* Ta-W-Mo compound Ta3W2Mo (P2/m, No. 10): HSE06 average volume per atom 17 Å³ per atom